First-principles data

| Formula | Space group | System | Method | Computed band gap [eV] |
|---|---|---|---|---|
| Ga4NP3 | #221 | - | HSE06 hybrid DFT | 0.0 |
| Cd2S5Zn3 | #119 | - | HSE06 hybrid DFT | 2.7 |
| CoNi2Ru3 | #47 | using the Fe3CoNi2 cell parameters | DFT (PBEsol) | 0.0 |
| Ag3SO4F | P-43m | - | DFT (PBEsol) | 0.6 |
| BrCaHO | #186 | using the SrHOBr cell parameters | HSE06 hybrid DFT | 5.3 |
| CuIrW | #129 | using the RuIrCu cell parameters | rSCAN | 0.0 |
| CF2In2 | #164 | - | r2SCAN+SOC | 0.0 |
| Cd8Se3Te5 | P3m1 | - | HSE06 hybrid DFT | 1.1 |